Task: estimate the GAM result for the (11-20) surface of Cd3Zn2S2Te3 (R3m) (6.4 Å film) (remark: doubtful: it includes the strain energy of another functional's geometry).
Answer: γ_surf 0.15 J/m²

Q: What does MS-PBEl give for a (0 0 1)-oriented surface of cubic Hf4AuS8 (hafnium gold sulfide) (F-43m) (5.2 Å thin film)?
A: The vacuum work function is 3.79 eV.

Task: estimate the HSE06 result for a (1 1 0)-oriented surface of full-Heusler MgPd2Sb (6.8 Å thin film).
Answer: electronic density of states near the Fermi level (within about 0.2 eV) 0.454 states/eV per atom

Task: estimate the r2SCAN+SOC result for a neutral vacant Sc site (15-fold site) in monoclinic Sc3Pd2Zn7 intermetallic (C2/m) (36-atom supercell).
Answer: electronic density of states near the Fermi level (within about 0.4 eV) 0.603 states/eV per atom